According to optB88-vdW//rev-vdW-DF2, the reaction SiCl2I* → SiClI* + Cl* on Co/Si-terminated CoSi(100) (remark: the same calculation in rev-vdW-DF2 missed its lab check) has a transition-state energy relative to the adsorbed reactant of 0.24 eV.
According to r2SCAN+rVV10, the reaction Zn-O + HF → Zn-F + H-O of one molecule with one Zn-O bond in amorphous-phase InGaZnO4 (on average for 3 bonds taken as representative) (remark: this method missed its lab check on reaction energies; a learned potential made the glass; the search is unsure in glasses with a metal; many such bonds gave no path; at some sites the attacked bond doesn't fully break; at some sites it includes a lasting rearrangement of the glass) has an overall reaction energy from the free gas molecule and guest-free glass to the product (negative if downhill) of -0.23 eV.
At the HSE06 on r2SCAN geometries level, an O atom (bonded to 2 In and 1 Ga; 3.06 Å from the defect) at an O vacancy holding one H (charge -1; as H on metal; the missing O was bonded to 4 In; nearest metals Ga at 1.7 Å, In at 1.7 Å, In at 1.8 Å, In at 3.2 Å and Zn at 3.6 Å) in amorphous indium gallium zinc oxide with an atomic ratio of In:Ga:Zn = 4:1:1 (remark: such values missed their lab check; a learned potential made the glass; it may ionize in a larger cell; metals trap two of the electrons, and in HSE06 such forms are almost never as stable as charge +1; the sign means little, as η is near 1) shows a nuclear quadrupole coupling constant C_Q of ¹⁷O of -3.68 MHz.
At the r2SCAN+rVV10 level, vacancy-compensated Ca-doped Pca2₁ Hf0.5Zr0.5O2, Ca on 3.12% of cation sites and vacancies on 1.56% of O sites ((111) film under -3% biaxial strain, one quasirandom Zr16Hf15CaO63 supercell, lowest of the unconstrained polarization-reversal paths found, 32 f.u. reversed) (remark: not checked against measurements) shows a polarization switching barrier of 22.8 meV per formula unit.
At the transition-state theory on r2SCAN+rVV10 level, the reaction C2H2N3* + H* → triazole at a full inhibitor layer of 1,2,4-triazole (bound by triazole + NH2* → C2H2N3* + NH3; 3.4 per nm²) on amorphous Si3N4 film surface with NH2 and NH site densities of 4.3 and 4.3 nm⁻², respectively (1.16 nm² periodic slab model) (remark: this method missed its lab check on layers' densities and losses; a higher saddle may lie on the way; its edge-sharing tetrahedra may be unusually reactive; one patch of a glass that a learned potential made; the slab has a lower form) shows an Arrhenius parameter E_a for the forward rate constant at 250 °C of 1.67 eV, a common logarithm of the preexponential factor (in s⁻¹) of the forward rate constant at 250 °C of 12.5 and a log10 of the forward rate coefficient in s⁻¹ at 250 °C of -3.6.
At the harmonic transition-state theory on optB88-vdW//rev-vdW-DF2 level, C6* chain cleavage to CCCCC* and C* on Ru(10-15) (chain-C6: a chain of bare carbon atoms) (remark: the same calculation in rev-vdW-DF2 missed its lab check on barriers) shows a log₁₀ of the forward rate constant k_f (s⁻¹) at 200 °C of 1.0, a log₁₀ of the forward rate constant k_f (s⁻¹) at 300 °C of 3.1, a log₁₀ of the forward rate constant k_f (s⁻¹) at 400 °C of 4.6 and a lg(k_rev/s⁻¹) at 300 °C, site-normalised, unit coverages of 2.7.
At the RPBE + dilute-defect thermodynamics level, a vacant palladium site in PdSi (palladium monosilicide) (Pnma, #62) (remark: not checked against measurements) shows an effective energy of formation of the defect at low temperature, stoichiometric crystal of 0.75 eV.
According to transition-state theory on optB88-vdW//r2SCAN+rVV10, tetraisopropoxohafnium adsorbed on a full inhibitor layer of (dimethylamino)trimethylsilane (bound by SiMe3(NMe2) + H* → SiC3H9* + C2H7N; 2.8 per nm²), less one molecule per cell, on amorphous SiO2 film surface with an areal OH density of 4.1/nm² (at a gas pressure of 10 Pa, in a 1.45 nm² simulation cell) (remark: not checked against measurements; crowded by its periodic images; one patch of a glass that a learned potential made; the slab has a lower form; with estimated vibrations) has a log10 of the equilibrium fractional coverage by the intact molecule at 250 °C, ignoring reactions of -4.5.